Calculated properties

## ordered In<sub>0.25</sub>Ga<sub>0.75</sub>N (space group Cm, no. 8), vanadium on the gallium site, site at 0.5 0 0.5, multiplicity 2, Wyckoff letter a
r2SCAN with HSE06 band edges results
(2+/1+) charge transition level above the VBM: 1.25 eV
(2+/1+) charge transition level below the CBM: 0.93 eV
(1+/0) charge transition level above the VBM: 1.95 eV
donor ionization energy (1+/0): 0.23 eV